HSE06 predicts that Ta_Al in ordered AlSb0.75As0.25 [P-43m] (an ordered alloy) has a most positive thermodynamically stable charge state of 1 e and a lowest value of q among the stable charge states of 0.00 e.